DFT results

Within r2SCAN, Mg₂Sc₂Pd [I4/mmm] (remark: doubtful: the average over energy may be far from the value at the Fermi level itself, and can even change the other way) is found to have a density of states within about 0.4 eV of the Fermi level of 0.677 states/eV per atom. Within HSE06, a neutral platinum vacancy (V_Pt) (site 2 of 5) in Pt₅Cu₆ [P1] (periodic cell with 33 atoms) is found to have a density of states within about 0.4 eV of the Fermi level of 0.397 states/eV per atom. Within r2SCAN, MnCoGa₂ [P4/mmm] (remark: doubtful) is found to have a density of states within about 0.4 eV of the Fermi level of 0.502 states/eV per atom, a spin polarisation near the Fermi level of -12.04 % and a largest spin moment on one atom of 3.377 μB. Within AM05, a neutral aluminum antisite on the niobium site (Al_Nb) (15-fold site) in Nb₃AlC [Cmcm] (periodic cell with 30 atoms) is found to have a density of states within about 0.4 eV of the Fermi level of 0.479 states/eV per atom. Within r2SCAN, TiWRu₃Co₃ [P4mm] is found to have a density of states within about 0.4 eV of the Fermi level of 1.043 states/eV per atom. BiInNi2O6 [R3] was studied in rVV10, where its density of states within about 0.4 eV of the Fermi level equals 0.446 states/eV per atom. A neutral tantalum antisite on the zirconium site (Ta_Zr) in ZrTaCo₄ [F4̄3m] (periodic cell with 24 atoms) was studied in r2SCAN, where its density of states within about 0.4 eV of the Fermi level equals 0.998 states/eV per atom, its spin polarisation near the Fermi level equals -0.80 %, its net spin moment of the cell equals 21.36 μB and its largest spin moment on one atom equals 1.549 μB. MoSi2-type Ti₂Pd was studied in HSE06, where its density of states within about 0.4 eV of the Fermi level equals 0.498 states/eV per atom. Within optB88-vdW, Zr₅Ga₂Sb [Fmmm] is found to have a density of states within about 0.4 eV of the Fermi level of 1.161 states/eV per atom. Within PBEsol, a neutral niobium vacancy (V_Nb) in NbRhP [Pnma] (periodic cell with 24 atoms) is found to have a density of states within about 0.4 eV of the Fermi level of 0.515 states/eV per atom. Within r²SCAN+rVV10, an antimony-for-cadmium substitution (Sb_Cd) (site 2 of 2) in CaCd₃O₄ [P4/mmm] (16.7% Sb-doped) is found to have a density of states within about 0.4 eV of the Fermi level of 0.113 states/eV per atom. Within PBEsol, a molybdenum-for-iron substitution (Mo_Fe) (site 1 of 4) in MnFe₄PdNi₄ [P4mm] (25% Mo-doped) is found to have a density of states within about 0.4 eV of the Fermi level of 0.945 states/eV per atom, a spin polarisation near the Fermi level of -22.72 %, a net spin moment of the cell of 13.59 μB and a largest spin moment on one atom of 3.217 μB.